At the r2SCAN+D4 level, 1T-TiSe₂ shows a ΔE_f of -1.31 eV per atom.
At the r2SCAN level, ZnHoCsTe₃ (Cmcm, #63) shows a ΔE_f of -1.31 eV per atom.
At the HSE06 level, Ca3Ga2Sn2SiO12 (I41/acd) shows a ΔE_f of -2.48 eV per atom.
According to r2SCAN, IrNdGe (Pnma, #62) has a ΔE_f of -0.90 eV per atom.
According to r2SCAN+rVV10, La₅Sb₄S (I4/m, #87) has a ΔE_f of -1.69 eV per atom.
According to r2SCAN+rVV10, Cu2HgSiTe2Se2 (C2) has a ΔE_f of -0.22 eV per atom.
According to r2SCAN, In3Te4 (C2/m) has a ΔE_f of -0.40 eV per atom.
At the optB86b-vdW level, Bi₄PbTe₇ (P3̄m1, #164) shows a ΔE_f of -0.25 eV per atom. Experiment gives it a formation enthalpy of -253 kJ/mol (298 K).
According to r2SCAN, Pd₃Pr₂Ge₅ (Ibam, #72) has a ΔE_f of -0.78 eV per atom.
At the HSE06 level, MnRb₃F₇ (P4/mbm, #127) shows a ΔE_f of -2.79 eV per atom.
According to r2SCAN, Sc6GeS5 (C2/m) has a ΔE_f of -1.94 eV per atom.
According to r2SCAN, Cr₂AgTe₄ (Fd3̄m, #227) has a ΔE_f of -0.38 eV per atom.
According to PBEsol, Bi₂Sn₂La₅ (Cmce, #64) has a ΔE_f of -0.91 eV per atom.
At the r2SCAN level, ZrHf₂O (Cmmm, #65) shows a ΔE_f of -1.47 eV per atom.
According to r2SCAN, SnLi₅ (P6/mmm, #191) has a ΔE_f of -0.31 eV per atom.
At the r2SCAN+U level, Sr₂MnO₆H₆ (P2₁/c, #14) shows a ΔE_f of -1.86 eV per atom.